DFT results

When InP (F-43m) with Ge on 6.25% of the In sites (1.2×10²¹ cm⁻³) (periodic array of neutral dopants, at the undoped r2SCAN+rVV10 lattice, no spin-orbit coupling) is calculated with DFT (r2SCAN) (remark: not checked against measurements; its carriers are neither clearly free nor bound), the magnetic moment per dopant atom is 0.15 Bohr magnetons, the local magnetic moment of Ge is 0.02 Bohr magnetons and the magnetic moment on the ligands of Ge is 0.04 Bohr magnetons. We ran HSE06 on r²SCAN geometries on Ta-doped InGaZnO4 (R3m, 25% of Ga sites substituted, 3.1×10²¹ cm⁻³) (crystal with separate Ga and Zn layers, neutral dopants in a periodic supercell, undoped r2SCAN lattice parameters, without SOC) (remark: not checked against measurements; dopant states pin the Fermi level, so the carrier count is an estimate) and found that its magnetic moment per dopant atom is 0.31 Bohr magnetons, its local magnetic moment of Ta is 0.28 Bohr magnetons and its magnetic moment on the ligands of Ta is -0.02 Bohr magnetons. We ran TASK on r²SCAN geometries on c-Si (Fd-3m) at a substitutional N doping level of 7.7×10²⁰ cm⁻³ (atomic fraction 1.56%) (ordered neutral dopants, r2SCAN lattice parameters of the pristine host, site symmetry 3m, spin-orbit coupling neglected) (remark: not checked against measurements; another form is close in energy, and other methods may prefer it) and found that its magnetic moment per dopant atom is 1 Bohr magnetons, its local magnetic moment of N is 0.05 Bohr magnetons and its magnetic moment on the ligands of N is 0.28 Bohr magnetons. We ran HSE06 on r²SCAN+rVV10 geometries on 2H-MoSe2 (P63/mmc) doped on the Mo site to V/(V + Mo) = 12.5% (2.0×10²¹ cm⁻³) (bulk layered material, ordered neutral dopants, lattice constants fixed at pristine r2SCAN+rVV10 values, SOC neglected) (remark: not checked against measurements; its carriers are neither clearly free nor bound) and found that its magnetic moment per dopant atom is 0.96 Bohr magnetons, its local magnetic moment of V is 1.00 Bohr magnetons and its magnetic moment on the ligands of V is -0.23 Bohr magnetons. We ran TASK on r²SCAN geometries on 3C-SiC:Ga (F-43m, [Ga] = 3.0×10²¹ cm⁻³, 6.25% of C sites) (neutral dopants in a periodic supercell, undoped r2SCAN lattice parameters, without SOC) (remark: not checked against measurements; its carriers are neither clearly free nor bound) and found that its magnetic moment per dopant atom is 0.14 Bohr magnetons, its local magnetic moment of Ga is 0.03 Bohr magnetons and its magnetic moment on the ligands of Ga is 0.02 Bohr magnetons. When W-doped SnO2 (P42/mnm, 6.25% of Sn sites substituted, 1.7×10²¹ cm⁻³) (neutral dopants in a periodic supercell, undoped r2SCAN lattice parameters, without SOC) is calculated with LAK on r²SCAN geometries (remark: not checked against measurements; dopant states pin the Fermi level, so the carrier count is an estimate), the magnetic moment per dopant atom is 1.71 Bohr magnetons, the local magnetic moment of W is 1.31 Bohr magnetons and the magnetic moment on the ligands of W is -0.02 Bohr magnetons. When Nb-doped InGaZnO4 (R3m, 11.1% of In sites substituted, 1.4×10²¹ cm⁻³) (ordered uncharged dopants of point symmetry m, crystal with separate gallium and zinc layers, r2SCAN-optimized lattice of the undoped material, spin-orbit effects ignored) is calculated with TASK on r²SCAN geometries (remark: not checked against measurements; another form is close in energy, and other methods may prefer it; dopant states pin the Fermi level, so the carrier count is an estimate), the magnetic moment per dopant atom is 1.19 Bohr magnetons, the local magnetic moment of Nb is 0.96 Bohr magnetons and the magnetic moment on the ligands of Nb is -0.09 Bohr magnetons. We ran HSE06 on r²SCAN geometries on In2O3:Mo (Ia-3, 6.25% of In sites, [Mo] = 1.9×10²¹ cm⁻³) (uncharged dopants in a regular array, each next to 6 oxygen atoms, r2SCAN lattice as before doping, point symmetry -3 at the dopant, SOC ignored) (remark: not checked against measurements; another form is close in energy, and other methods may prefer it) and found that its magnetic moment per dopant atom is 3 Bohr magnetons, its local magnetic moment of Mo is 2.52 Bohr magnetons and its magnetic moment on the ligands of Mo is 0.01 Bohr magnetons. We ran TASK on r²SCAN geometries on Bi-doped SnO2 (P42/mnm, 6.25% of Sn sites substituted, 1.7×10²¹ cm⁻³) (neutral dopants in a periodic supercell, undoped r2SCAN lattice parameters, without SOC) (remark: not checked against measurements; its carriers are neither clearly free nor bound) and found that its magnetic moment per dopant atom is 0.97 Bohr magnetons, its local magnetic moment of Bi is 0.30 Bohr magnetons and its magnetic moment on the ligands of Bi is 0.61 Bohr magnetons. We ran HSE06 on r²SCAN geometries on In2O3:Nb (Ia-3, 6.25% of In sites, [Nb] = 1.9×10²¹ cm⁻³) (uncharged dopants in a regular array, each next to 6 oxygen atoms, r2SCAN lattice as before doping, point symmetry 2 at the dopant, SOC ignored) (remark: not checked against measurements; another form is close in energy, and other methods may prefer it) and found that its magnetic moment per dopant atom is 0.56 Bohr magnetons, its local magnetic moment of Nb is 0.72 Bohr magnetons and its magnetic moment on the ligands of Nb is -0.05 Bohr magnetons. When In-doped 3C-SiC (F-43m, 7.6×10²⁰ cm⁻³, 1.56% of Si sites substituted) (neutral dopants in a periodic supercell, undoped r2SCAN lattice parameters, without SOC) is calculated with DFT (r2SCAN) (remark: not checked against measurements; its carriers are neither clearly free nor bound), the magnetic moment per dopant atom is 0.87 Bohr magnetons, the local magnetic moment of In is 0.05 Bohr magnetons and the magnetic moment on the ligands of In is 0.22 Bohr magnetons. When heavily Sb-doped 4H-SiC (P6_3mc) with 6.25% substitution on the C sublattice (3.0×10²¹ cm⁻³) (neutral dopant in a periodic supercell, hexagonal site with 4 Si neighbors, undoped r2SCAN lattice parameters, 3m site symmetry, without SOC) is calculated with LAK on r²SCAN geometries (remark: not checked against measurements; another form is close in energy, and other methods may prefer it), the magnetic moment per dopant atom is 0.66 Bohr magnetons, the local magnetic moment of Sb is 0.08 Bohr magnetons and the magnetic moment on the ligands of Sb is 0.10 Bohr magnetons. We ran HSE06 on r²SCAN geometries on W-doped InGaZnO4 (R3m, 11.1% of Ga sites substituted, 1.4×10²¹ cm⁻³) (ordered uncharged dopants of point symmetry m, crystal with separate gallium and zinc layers, r2SCAN-optimized lattice of the undoped material, spin-orbit effects ignored) (remark: not checked against measurements; another form is close in energy, and other methods may prefer it) and found that its magnetic moment per dopant atom is 2.01 Bohr magnetons, its local magnetic moment of W is 1.55 Bohr magnetons and its magnetic moment on the ligands of W is 0.14 Bohr magnetons. We ran TASK on r²SCAN geometries on SnO2 (P42/mnm) with W on 4.17% of the Sn sites (1.1×10²¹ cm⁻³) (periodic array of neutral dopants, at the undoped r2SCAN lattice, no spin-orbit coupling) (remark: not checked against measurements; dopant states pin the Fermi level, so the carrier count is an estimate) and found that its magnetic moment per dopant atom is 1.52 Bohr magnetons, its local magnetic moment of W is 1.27 Bohr magnetons and its magnetic moment on the ligands of W is -0.16 Bohr magnetons. When GaN (P63mc) with Ge on 6.25% of the N sites (2.7×10²¹ cm⁻³) (periodic array of neutral dopants, at the undoped r2SCAN lattice, no spin-orbit coupling) is calculated with HSE06 on r²SCAN geometries (remark: not checked against measurements), the magnetic moment per dopant atom is 0.78 Bohr magnetons, the local magnetic moment of Ge is 0.24 Bohr magnetons and the magnetic moment on the ligands of Ge is 0.14 Bohr magnetons. We ran DFT (r2SCAN) on 3C-SiC:B (F-43m, [B] = 3.0×10²¹ cm⁻³, 6.25% of C sites) (ordered neutral dopants, r2SCAN lattice parameters of the pristine host, site symmetry -43m) (remark: not checked against measurements; the moment in the relaxation may come from a coarse k-mesh) and found that its magnetic moment per dopant atom is 0.64 Bohr magnetons.